F occupying the oxygen site in amorphous 1:2:1 In-Ga-Zn oxide, at an O site originally bonded to Ga at 1.83 Å, Zn at 1.91 Å, Ga at 1.97 Å, Fermi level at the conduction band minimum, against ½F2 and ½O2 / HISS (remark: a learned potential made the glass; not checked against measurements; one site in one model; may include the glass's own relaxation) / charged-state formation energy (q = +1): -0.14 eV
zincblende SiGe, Si self-interstitial, an ordered alloy, charge -1, spin 1/2, about C1 symmetry, nucleus: Si with 4 Ge at 2.40 to 2.41 Å, 2.96 Å from the atom with the most spin, mean of 2 alike / DD-PBE0 on HSE06 geometries (remark: the state is in doubt; probably depends on the cell's size; the isotropic part lacks core polarization) / ²⁹Si Fermi contact term: -89.3 MHz / b(²⁹Si) (A∥ = a + 2b): -2.00 MHz